We ran r²SCAN+rVV10 on Y2IrSi2 in C2/m, monoclinic and found that its density of states within about 0.4 eV of the Fermi level is 0.554 states/eV per atom. We ran HSE06 on a neutral Zr-on-Hf antisite defect (ZrHf) in ScHfZr2 in P4/mmm, tetragonal (32-atom cell) and found that its density of states within about 0.4 eV of the Fermi level is 1.074 states/eV per atom. We ran HSE12s on the neutral Y self-interstitial (Y_i) in Y5Sc3 in P4mm, tetragonal (32-atom cell) and found that its density of states within about 0.4 eV of the Fermi level is 1.366 states/eV per atom. When Mg2NiCoSb2 in Ibam, orthorhombic is calculated with r²SCAN, the density of states within about 0.4 eV of the Fermi level is 0.421 states/eV per atom, the spin polarisation near the Fermi level is -18.84 % and the largest spin moment on one atom is 1.262 μB. We ran PBEsol on Mg5AgZn2 in Fmmm, orthorhombic and found that its density of states within about 0.4 eV of the Fermi level is 0.324 states/eV per atom. We ran AM05 on As incorporated on the Si sublattice (AsSi) in CaPdAlSi2 in I-4m2, tetragonal (1 in 18) and found that its density of states within about 0.4 eV of the Fermi level is 0.225 states/eV per atom. We ran r²SCAN on Co substituting for Ni in MoNiAl10 in R-3 (1 in 4) and found that its density of states within about 0.4 eV of the Fermi level is 0.471 states/eV per atom. We ran r²SCAN on Zr substituting for Hf (site 1 of 2) in Hf2InC in R3m (1 in 14) and found that its density of states within about 0.4 eV of the Fermi level is 0.275 states/eV per atom. When Te substituting for P in In4NP2As in Pmm2 (1 in 8) is calculated with HSE06, the density of states within about 0.4 eV of the Fermi level is 0.090 states/eV per atom. We ran PBEsol on Pd substituting for Fe (next to 8 Fe) in Fe3Si in Fm-3m (4.17% Pd) and found that its density of states within about 0.4 eV of the Fermi level is 0.918 states/eV per atom, its spin polarisation near the Fermi level is 14.86 %, its net spin moment of the cell is 36.52 μB and its largest spin moment on one atom is 2.492 μB. When a neutral vacancy on the Mg sublattice (VMg) (14-fold site) in CaMg6Cu6 in P6/mmm, hexagonal (39-atom cell) is calculated with GAM, the density of states within about 0.4 eV of the Fermi level is 0.412 states/eV per atom. When a neutral vacancy on the Ag sublattice (VAg) (site 3 of 3) in Pt2Ag3 in P2/m, monoclinic (30-atom cell) is calculated with PBEsol, the density of states within about 0.4 eV of the Fermi level is 0.530 states/eV per atom.